* low-density a-InGaZnO$_{4}$ model with ρ = 5.53 g·cm⁻³, Ga atom (bonded to 4 O; 2.83 Å from the defect) at interstitial H (charge -1; as a hydroxyl; nearest metals Ga at 2.4 Å, In at 2.6 Å, In at 2.8 Å, Ga at 2.8 Å and In at 2.8 Å): DFT-r2SCAN (remark: not checked against measurements; a learned potential made the glass; the structure isn't a minimum in HSE06; metals trap two of the electrons, and in HSE06 such forms are almost never as stable as charge +1; includes a lasting rearrangement of the glass; without the cell's charged background, about 0.2 eV higher per unit of positive charge; with the core hole its sign may differ) initial-state gallium 1s core-electron binding energy minus its mean value in the film without defects -0.08 eV, Ga 1s binding energy shift in the initial-state approximation, relative to the same atom without the defect 0.07 eV